| Compound | Case | Theory | Remark | Binding energy (positive = bound) relative to interstitial H located 8.6 Å into the Ge, with the Fermi level at the Ge valence band maximum [eV] | BE vs. interstitial H at depth 8.6 Å in Ge (EF at Ge midgap, positive = bound) [eV] | Energy cost of moving the bound H to an interstitial site 8.6 Å into the Ge when the Fermi level lies at the Ge conduction band minimum (CBM) [eV] |
|---|---|---|---|---|---|---|
| Ge dangling bond (backed by two O and one Ge) with added H near the interface of GeO2 on Ge(001) (model 2) | z = 1.2 Å into amorphous GeO2, with z = 0 at interface 1 | HSE06 | one site in one model; a lower structure may be missing; not checked against measurements | 1.64 | 2.30 | 1.98 |